{"formula": "clean W(110)", "case": "reaction [C6H6N]* + HfCp2Cl2 → Cl* + [C6H6N]Hf(C5H5)2Cl* (HfCp2Cl2 = dichlorobis(cyclopentadienyl)hafnium) at a full inhibitor layer of aniline (bound by aniline → C6H6N* + ½ H2; 2.7 per nm²), 1.48 nm² cell", "xc": "rev-vdW-DF2//r2SCAN+rVV10", "remark": "not checked against measurements", "reaction energy (from the separated reactants to the adsorbed products) [eV]": -0.68}
{"formula": "bare cubic TaN(100), distorted", "case": "reaction butanal → C4H7O* + H* (by C-H scission, on the surface's metal atoms), 1.54 nm² cell", "xc": "r2SCAN+rVV10", "remark": "this method missed its lab check on barriers; a bond of the adsorbed molecule is much longer than in the gas; a lower path may exist; a structure isn't fully relaxed; its electronic state is in doubt; the ideal slab's distortion is peculiar to this cell", "activation barrier (from the adsorbed state) [eV]": 1.35}